| compound | space group | case | method | remark | result | experiment |
|---|---|---|---|---|---|---|
| gold (111) | - | 11.8 Å film | PBEsol | - | mean distance to the nearest neighbour 2.884 Å; distance between the film's outermost nuclei 9.467 Å; shortest distance between two atoms 2.883 Å | - |
| TaN | P-62m | (10-10) surface, 7.5 Å film | AM05 | doubtful: it includes the strain energy of another functional's geometry | surface energy 3.12 J/m² | - |
| Fe9In2GeC3 | P-3m1 | - | PBE | doubtful: it includes the strain energy of another functional's geometry | formation energy 0.11 eV per atom | - |
| SiGe | Pmma | - | PET-OMAD-S (machine-learned potential) | - | formation energy 0.01 eV per atom | - |
| ordered Zr0.5Ti0.5N | #123 | - | PBE | - | density of states within about 0.2 eV of the Fermi level 0.409 states/eV per atom; mean Fermi velocity 7.403 10⁵ m/s | - |
| ordered Ge0.5Si0.5O2 | #113 | V_Si[0] center, 24-atom cell, from the pure elements | MACE-MPA-0 (machine-learned potential) | - | formation energy 13.56 eV | - |
| HfZrTi4N6 | #5 | - | SCAN | doubtful: it includes the strain energy of another functional's geometry | energy of mixing from HfTi2N3 and ZrTi2N3 in the C2/c structure -0.118 meV/atom | - |
| BaSrTiSnO6 | #216 | La_Sr center, 1 in 4 | PBEsol | - | lattice constant a 8.054 Å; mean distance from the doped site to its 12 nearest neighbours 2.791 Å; change in volume per atom 0.471 % | - |
| Ge3Si3N8 | C2 | neutral Ge vacancy (site 2 of 2), 28-atom cell | HSE06 | - | calculated widest gap near the Fermi level 2.101 eV; calculated gap between filled and empty levels 1.268 eV; net spin moment of the cell 4 μB; largest spin moment on one atom 0.548 μB | - |
| CuGaAl (110) | #216 | 10.1 Å film | LDA | doubtful: it includes the strain energy of another functional's geometry | surface energy 1.34 J/m² | - |
| rocksalt barium telluride (110) | #225 | 7.5 Å film | PBE | - | electron affinity 2.70 eV | BaTe (cubic, Fm-3m): electron affinity 1.43 eV (298 K) |
| SnGe3 | R3m | (11-20) surface, 4.2 Å film, hydrogen-capped | PBE+D3 | - | calculated smallest direct gap 2.018 eV | - |
| MoSi2C3 | #156 | In_Si center (site 4 of 4), 6.25% In | r2SCAN | - | lattice constant a 3.129 Å; lattice constant c 16.08 Å; mean distance from the doped site to its 4 nearest neighbours 2.117 Å; change in volume per atom 2.097 % | - |
| PbBi2Te4 | #160 | atomically thin sheet, 2 layers | r2SCAN | doubtful | work function 5.71 eV | - |
| Y2AlSi2 | Immm | (100) surface, 12.2 Å film | r2SCAN | - | density of states within about 0.2 eV of the Fermi level 0.544 states/eV per atom | - |
| WSSe | P-3m1 | sheet, 3 layers | LDA (VWN) | doubtful: it includes the strain energy of another functional's geometry | cleavage energy 0.22 J/m² | - |
| Sr4Se3S | Pm-3m | neutral S interstitial, 32-atom cell | PBE0@PBE | - | calculated widest gap near the Fermi level 3.859 eV; calculated gap between filled and empty levels 3.859 eV | - |
| SnHfGe2 (11-20) | #160 | 4.3 Å film | PBE | doubtful: the cells may differ in a second way, such as a distortion that only some of them made, so their differences needn't come from the stated change | work function 3.62 eV | - |
| VSi | #38 | - | revPBE | - | density of states within about 0.2 eV of the Fermi level 0.562 states/eV per atom; mean Fermi velocity 4.337 10⁵ m/s | - |
| KH | Fm-3m | (001) surface, 16.8 Å film | optB88-vdW | - | ionization potential 3.81 eV | - |
| FeCoB (010) | #46 | 5.0 Å film | WC | - | density of states within about 0.2 eV of the Fermi level 0.902 states/eV per atom; spin polarisation near the Fermi level -40.26 %; largest spin moment on one atom 2.477 μB | - |
| BaFe2PAs (100) | #107 | 5.8 Å film | PBEsol | doubtful | surface energy 1.62 J/m² | - |
| ordered Ge0.375Si0.625 | #160 | B_Si center (site 1 of 5), 1 in 20 | PBEsol | - | lattice constant a 3.863 Å; lattice constant c 38.06 Å; mean distance from the doped site to its 4 nearest neighbours 2.100 Å; change in volume per atom -2.859 % | - |
| TiVO4 | P-421m | (100) surface, 4.6 Å film | PBEsol | - | work function 5.22 eV | - |